Computed values

the reaction Ni(CH2CHCH2)(Cp)* → Ni(Cp)* + CH2CHCH2* on Al/Ni-terminated NiAl(110) precovered with 2.1 CH2CHCH2 per nm², 0.94 nm² cell / optB88-vdW//rev-vdW-DF2 (remark: the same calculation in rev-vdW-DF2 missed its lab check on clean surfaces' barriers; DFT didn't follow the whole path; the clean surface's value is doubtful) / transition-state destabilization relative to the clean surface, both energies referenced to the gas (positive = less stable) -0.51 eV
loss of one H atom from adsorbed HCOOH to the Rh(111) surface, leaving COOH* and H*, at a CO precoverage of 6.0 per nm², supercell area of 1.01 nm² / RPBE//rev-vdW-DF2 (remark: the clean surface's value is doubtful) / transition-state destabilization relative to the clean surface, both energies referenced to the gas (positive = less stable) 0.02 eV
the reaction Mo((CH3)3CN)2(N(CH3)2)2* → Mo(CH3C(CH2)(CH3)N)((CH3)3CN)(N(CH3)2)2* + H* on Mo(110) precovered with 3.4 N(CH3)2 per nm², 1.75 nm² cell / r2SCAN+rVV10//rev-vdW-DF2 (remark: the same calculation in rev-vdW-DF2 missed its lab check on clean surfaces' barriers; the layer rearranges into a higher form than its reference, and a lower one may exist; it binds differently on the clean surface) / transition-state destabilization relative to the clean surface, both energies referenced to the gas (positive = less stable) 4.07 eV
decomposition of adsorbed CH<sub>3</sub>CCHCCH<sub>3</sub> to adsorbed CH<sub>3</sub>CCHCCH<sub>2</sub> and adsorbed H on aluminum-terminated θ-CuAl<sub>2</sub>(001) with 10.9 preadsorbed oxygen atoms per square nanometer, supercell area of 1.46 nm² / r2SCAN+rVV10//rev-vdW-DF2 (remark: the same calculation in rev-vdW-DF2 missed its lab check on clean surfaces' barriers; the layer has a lower arrangement that the search missed; the barrier may be too high, as the path starts above the reactants' lowest state; the surface itself rearranges; the layer rearranges into a higher form than its reference, and a lower one may exist; may include a further rebuilding of the surface) / transition-state destabilization relative to the clean surface, both energies referenced to the gas (positive = less stable) 1.17 eV